1. HfZr3CN3 (P3m1), +1.5% shear strain between [1-100] and [0001]: DFT (r2SCAN) average nearest-neighbor distance ⟨dNN⟩ 2.268 angstrom, minimum first-shell coordination distance d_min of Zr 2.272 angstrom, longest Zr–X distance (X = first-shell neighbor) 2.385 angstrom
2. TiPt2Se3S3, sheet, on the lattice of SnPt2Se3S3: PBE+D3(BJ) average nearest-neighbor distance ⟨dNN⟩ 2.471 angstrom, height difference Δz between the highest and lowest atoms 12.46 angstrom, mean Ti-site bond distance (CN = 6) 2.537 angstrom